Simulation summary

Zr4C3As (No. 194) | r²SCAN | Bader partial charge averaged over Zr sites 1.91 e | Bader partial charge averaged over C sites -2.08 e | Bader partial charge averaged over As sites -1.38 e
ZnIn14Sn (No. 123) | r²SCAN | Bader partial charge averaged over Zn sites -0.09 e | Bader partial charge averaged over In sites 0.02 e | Bader partial charge averaged over Sn sites -0.16 e
C8H18N3OP (P-1) | r2SCAN+rVV10 | Bader partial charge averaged over C sites 0.13 e | Bader partial charge averaged over H sites 0.08 e | Bader partial charge averaged over P sites 3.68 e | Bader partial charge averaged over O sites -1.54 e | Bader partial charge averaged over N sites -1.55 e
Zr2Pd3Zn2 (C2/m) | r²SCAN | Bader partial charge averaged over Zr sites 1.68 e | Bader partial charge averaged over Pd sites -1.07 e | Bader partial charge averaged over Zn sites -0.08 e
La3Zn4In2 (No. 12) | r²SCAN | Bader partial charge averaged over La sites 1.37 e | Bader partial charge averaged over Zn sites -0.59 e | Bader partial charge averaged over In sites -0.88 e
MnCuGaAl (Pmmm) | r²SCAN | Bader partial charge averaged over Mn sites 0.08 e | Bader partial charge averaged over Cu sites -0.71 e | Bader partial charge averaged over Ga sites -0.53 e | Bader partial charge averaged over Al sites 1.15 e
LaMg11 (No. 141) | r²SCAN | Bader partial charge averaged over La sites 1.24 e
MgCuAu2 (Fm-3m) | r²SCAN | Bader partial charge averaged over Mg sites 1.64 e | Bader partial charge averaged over Cu sites 0.25 e | Bader partial charge averaged over Au sites -0.95 e
K4HgF6 (R-3c) | r²SCAN | Bader partial charge averaged over K sites 0.89 e | Bader partial charge averaged over Hg sites 1.22 e | Bader partial charge averaged over F sites -0.80 e
Mn4GeSe8 (No. 216) | r²SCAN | Bader partial charge averaged over Mn sites 1.17 e | Bader partial charge averaged over Ge sites 0.86 e | Bader partial charge averaged over Se sites -0.69 e
KPbPu2Cl8 (No. 10) | r2SCAN+U | Bader partial charge averaged over K sites 0.86 e | Bader partial charge averaged over Pb sites 1.37 e | Bader partial charge averaged over Pu sites 1.86 e | Bader partial charge averaged over Cl sites -0.74 e
RuAl5 (I4/mcm) | r²SCAN | Bader partial charge averaged over Ru sites -5.36 e | Bader partial charge averaged over Al sites 1.07 e
La2Rh3Ir2B4 (No. 69) | r²SCAN | Bader partial charge averaged over La sites 1.56 e | Bader partial charge averaged over Rh sites -0.40 e | Bader partial charge averaged over Ir sites -0.82 e | Bader partial charge averaged over B sites -0.07 e
Ba4BiTe3 (No. 221) | r2SCAN+rVV10 | Bader partial charge averaged over Ba sites 1.37 e | Bader partial charge averaged over Bi sites -1.25 e | Bader partial charge averaged over Te sites -1.41 e
Sr5Ru4O15 (P-3c1) | r²SCAN | Bader partial charge averaged over Sr sites 1.65 e | Bader partial charge averaged over Ru sites 2.08 e | Bader partial charge averaged over O sites -1.10 e
ScTaRuRh (No. 216) | r²SCAN | Bader partial charge averaged over Sc sites 1.56 e | Bader partial charge averaged over Ta sites 1.14 e | Bader partial charge averaged over Ru sites -1.35 e | Bader partial charge averaged over Rh sites -1.35 e
Y2NI3 (No. 12) | r2SCAN+rVV10 | Bader partial charge averaged over Y sites 1.97 e | Bader partial charge averaged over N sites -1.87 e | Bader partial charge averaged over I sites -0.69 e
YSc2Mg2 (No. 63) | r²SCAN | Bader partial charge averaged over Y sites 0.83 e | Bader partial charge averaged over Sc sites 0.59 e | Bader partial charge averaged over Mg sites -0.88 e
La2NiSn3 (Cm) | r²SCAN | Bader partial charge averaged over La sites 1.32 e | Bader partial charge averaged over Ni sites -0.69 e | Bader partial charge averaged over Sn sites -0.65 e
MgZnGa4 (No. 47) | r²SCAN | Bader partial charge averaged over Mg sites 1.53 e | Bader partial charge averaged over Zn sites 0.05 e | Bader partial charge averaged over Ga sites -0.40 e
LiMgVO4 (Cmcm) | r²SCAN | Bader partial charge averaged over Li sites 0.90 e | Bader partial charge averaged over Mg sites 1.77 e | Bader partial charge averaged over V sites 2.26 e | Bader partial charge averaged over O sites -1.23 e
TlTiSnCl6 (No. 15) | r2SCAN+U+rVV10 | Bader partial charge averaged over Tl sites 0.80 e | Bader partial charge averaged over Ti sites 1.92 e | Bader partial charge averaged over Sn sites 1.35 e | Bader partial charge averaged over Cl sites -0.68 e
Ca3ZrRh4 (No. 123) | r²SCAN | Bader partial charge averaged over Ca sites 1.26 e | Bader partial charge averaged over Zr sites 1.65 e | Bader partial charge averaged over Rh sites -1.36 e
La2Ni3In5 (No. 36) | r²SCAN | Bader partial charge averaged over La sites 1.35 e | Bader partial charge averaged over Ni sites -0.73 e | Bader partial charge averaged over In sites -0.10 e